First-principles data

Compound, Space group, Functional, Result
BiAg₂Ca₈, "C2/m, No. 12", r²SCAN, mean atoms-in-molecules (AIM) charge on Ca 1.07 e; mean atoms-in-molecules (AIM) charge on Ag -3.07 e; mean atoms-in-molecules (AIM) charge on Bi -2.43 e
K2Ga2Sb2O7, P-3m1, r²SCAN, mean atoms-in-molecules (AIM) charge on K 0.87 e; mean atoms-in-molecules (AIM) charge on Ga 1.96 e; mean atoms-in-molecules (AIM) charge on Sb 1.82 e; mean atoms-in-molecules (AIM) charge on O -1.33 e
Au₄Ag₄Ba₃, "Immm, No. 71", r²SCAN, mean atoms-in-molecules (AIM) charge on Ba 1.35 e; mean atoms-in-molecules (AIM) charge on Ag -0.21 e; mean atoms-in-molecules (AIM) charge on Au -0.80 e
Au₇Pd₅, "C2/m, No. 12", r²SCAN, mean atoms-in-molecules (AIM) charge on Pd 0.07 e; mean atoms-in-molecules (AIM) charge on Au -0.05 e
Ru₂NbY, "Fm-3m, No. 225", r²SCAN, mean atoms-in-molecules (AIM) charge on Y 1.54 e; mean atoms-in-molecules (AIM) charge on Nb 1.04 e; mean atoms-in-molecules (AIM) charge on Ru -1.29 e
Pt₂Pd₅La₅, "C2/m, No. 12", r²SCAN, mean atoms-in-molecules (AIM) charge on La 1.51 e; mean atoms-in-molecules (AIM) charge on Pd -1.01 e; mean atoms-in-molecules (AIM) charge on Pt -1.25 e
NpSc₃Rb₃S₈, "R-3m, No. 166", r2SCAN+rVV10, mean atoms-in-molecules (AIM) charge on Rb 0.81 e; mean atoms-in-molecules (AIM) charge on Sc 1.89 e; mean atoms-in-molecules (AIM) charge on Np 2.03 e; mean atoms-in-molecules (AIM) charge on S -1.27 e
RhY₆S₄, "Cmcm, No. 63", r²SCAN, mean atoms-in-molecules (AIM) charge on Y 1.60 e; mean atoms-in-molecules (AIM) charge on Rh -2.91 e; mean atoms-in-molecules (AIM) charge on S -1.68 e
ordered BaSn₁.₅Ge₀.₅, "Pmm2, No. 25", r²SCAN, mean atoms-in-molecules (AIM) charge on Ba 1.26 e; mean atoms-in-molecules (AIM) charge on Sn -0.58 e; mean atoms-in-molecules (AIM) charge on Ge -0.79 e
ScZr3, P63/mmc, r²SCAN, mean atoms-in-molecules (AIM) charge on Sc 1.18 e; mean atoms-in-molecules (AIM) charge on Zr -0.39 e
AgBS₂O₈, "P4/ncc, No. 130", r²SCAN, mean atoms-in-molecules (AIM) charge on Ag 0.85 e; mean atoms-in-molecules (AIM) charge on B 2.45 e; mean atoms-in-molecules (AIM) charge on S 4.05 e; mean atoms-in-molecules (AIM) charge on O -1.43 e
Sn₃CuLa₂, "Fmmm, No. 69", r²SCAN, mean atoms-in-molecules (AIM) charge on La 1.44 e; mean atoms-in-molecules (AIM) charge on Cu -0.48 e; mean atoms-in-molecules (AIM) charge on Sn -0.80 e
RbLi₂N₃H₆, "Cmcm, No. 63", r2SCAN+rVV10, mean atoms-in-molecules (AIM) charge on Rb 0.84 e; mean atoms-in-molecules (AIM) charge on Li 0.88 e; mean atoms-in-molecules (AIM) charge on N -1.42 e; mean atoms-in-molecules (AIM) charge on H 0.28 e
Aurivillius-phase Ta₂Bi₂CaO₉, "Cmc2₁, No. 36", r²SCAN, mean atoms-in-molecules (AIM) charge on Ca 1.61 e; mean atoms-in-molecules (AIM) charge on Bi 1.99 e; mean atoms-in-molecules (AIM) charge on Ta 3.01 e; mean atoms-in-molecules (AIM) charge on O -1.29 e
TlKSiS₃, "C2/m, No. 12", r2SCAN+rVV10, mean atoms-in-molecules (AIM) charge on K 0.85 e; mean atoms-in-molecules (AIM) charge on Tl 0.61 e; mean atoms-in-molecules (AIM) charge on Si 2.68 e; mean atoms-in-molecules (AIM) charge on S -1.38 e
Al₇Cu₂Y₂Ca, "R-3m, No. 166", r²SCAN, mean atoms-in-molecules (AIM) charge on Ca 1.36 e; mean atoms-in-molecules (AIM) charge on Y 1.40 e; mean atoms-in-molecules (AIM) charge on Cu -1.73 e; mean atoms-in-molecules (AIM) charge on Al -0.10 e